We ran HSE06-D3(BJ)//r²SCAN+rVV10 on the etch step (*Ge)GeCl3 + *Ge-Cl → *Ge-*Ge + GeCl4(g), where the two that stay were already bonded before the step (GeCl4 leaving, with a neighbour's Cl; once the site has reacted with 2 Cl2) on (2×1) Ge(100) with Cl on every dimer atom, one each (1.28 nm² surface cell) (remark: not checked against measurements; includes the strain of a crowded layer) and found that its reaction energy to the adsorbed products, before desorption is -0.23 eV.